Calculated properties

1. KAg2RuBr8 in #2, 99Ru Mössbauer spectrum: r²SCAN+rVV10 ruthenium isomer shift referenced to metallic ruthenium -0.51 mm/s, Ru Mössbauer quadrupole coupling constant e²qQ 1.24 mm/s, ruthenium electric field gradient (Vzz) 16.0 ×10²¹ V/m², asymmetry parameter of the electric field gradient at Ru 0.48